Calculated properties

* O-deficient site (V_O) with added S close to the a-Al2O3/a-In3GaZn2O8 interface, d_int = 0.4 Å (in a-In3GaZn2O8, from interface #1): r2SCAN (remark: one site in one model; a metastable level in HSE06; the glass itself may hold the carrier; the passivant doesn't stay bonded at the defect; includes a wider rearrangement of the stack; the same calculation in HSE06 missed its lab check) (+3/+2) charge transition level above the a-In3GaZn2O8 VBM 0.21 eV
* tungsten on the indium site with added hydrogen near the interface of a-HfO2 on a-In3GaZn2O8, d_int = 3.0 Å (in a-In3GaZn2O8, from interface #1): HSE06 (remark: one site in one model; one charge is only metastable; the glass itself may hold the carrier; this method missed its lab check) (+2/+1) charge transition level above the a-In3GaZn2O8 VBM 2.29 eV